{"formula": "FeV", "sg": "Pm-3m, no. 221", "case": "-1% biaxial strain parallel to (001)", "xc": "r2SCAN", "remark": "doubtful; without LO-TO splitting", "highest optical phonon frequency at Γ [cm-1]": 204}
{"formula": "Al4BP4Sb", "sg": "R3m, no. 160", "case": "at 3 gigapascals", "xc": "HSE06", "electronic density of states near the Fermi level (within about 0.2 eV) [states/eV per atom]": 0.055}
{"formula": "Mg3Zn3S2Se4", "sg": "Cm, no. 8", "case": "uniaxial strain ∥ [010]: +1%", "xc": "PBEsol", "strain energy [meV/atom]": 0.432, "longitudinal stress in uniaxial tension (+) or compression (−) [GPa]": 0.598}
{"formula": "Zn5Cu4", "sg": "I4/mmm, no. 139", "case": "at 12 gigapascals", "xc": "r2SCAN", "a-axis length [angstrom]": 7.861, "unit-cell edge length c [angstrom]": 3.402, "D_calc [g/cm^3]": 9.179, "mean nearest-neighbour (NN) spacing [angstrom]": 2.499, "minimum first-shell distance around Cu [angstrom]": 2.496, "maximum distance from Cu to its first-shell neighbors [angstrom]": 2.624}